Simulation summary

Compound & Case & Functional & Remark & Biaxial strain of the CuInP2Se6 layer [%] & Magnitude of the electrostatic potential step across a lone CuInP2Se6 layer on this lattice [V] & Biaxial strain of the SnS2 layer [%] \\
\hline
monolayer SnS2 on a polar monolayer of CuInP2Se6 & √3×√3 on 1×1 cells, rotated by 30°, the polar layer strained to fit & r²SCAN+rVV10 & not checked against measurements & -1.32 & 0.375 & 0.00 \\